Calculated properties

* gas-phase dissociative electron attachment e⁻ + LuMe2 → LuMe + CH3⁻: r2SCAN-D4//ωB97X-D3(BJ) (remark: not checked against measurements) thermochemical threshold E$_{th}$(0 K) 2.45 eV
* the gas-phase dissociative ionization e⁻ + Ti(NMe2)(OH)2 → Ti(OH)2 + NMe2⁺ + 2 e⁻: ωB97M-V//ωB97X-D3(BJ) (remark: not checked against measurements; unsure, as CCSD(T) disagrees; a ground state's spin is unsure; the ion is taken intact, though it has a lower isomer) thermochemical threshold E$_{th}$(0 K) 12.29 eV
* gas-phase dissociative ionization e⁻ + SiMe2(iPr) → SiMe2⁺ + iPr + 2 e⁻: r2SCAN-D4//ωB97X-D3(BJ) (remark: not checked against measurements) thermochemical threshold E$_{th}$(0 K) 9.89 eV
* the gas-phase dissociative electron attachment e⁻ + Zr(iPr)(OMe)3 → Zr(OMe)3⁻ + iPr: PBE0-D3(BJ)//ωB97X-D3(BJ) (remark: not checked against measurements) thermochemical threshold E$_{th}$(0 K) 2.33 eV
* reaction SnF(NH$_{2}$)$_{2}$(g) + e⁻ → Sn(NH$_{2}$)$_{2}$⁺(g) + F(g) + 2e⁻: ωB97M-V//ωB97X-D3(BJ) (remark: not checked against measurements) thermochemical threshold E$_{th}$(0 K) 11.62 eV
* the gas-phase dissociative electron attachment e⁻ + ZnH(OSiMe3) → Zn(OSiMe3)⁻ + H: ωB97M-V//ωB97X-D3(BJ) (remark: not checked against measurements) thermochemical threshold E$_{th}$(0 K) 1.56 eV
* the gas-phase dissociative electron attachment e⁻ + GeCl3(acac) → GeCl3⁻ + acac, acac: acetylacetonato: r2SCAN-D4//ωB97X-D3(BJ) (remark: not checked against measurements) thermochemical threshold E$_{th}$(0 K) -0.86 eV
* gas-phase ion-pair dissociation e⁻ + CF$_{3}$CH$_{2}$I → CF$_{3}$CHI⁺ + H⁻ + e⁻, parent molecule: 1,1,1-trifluoro-2-iodoethane: PBE0-D3(BJ)//ωB97X-D3(BJ) (remark: not checked against measurements) thermochemical threshold E$_{th}$(0 K) 12.45 eV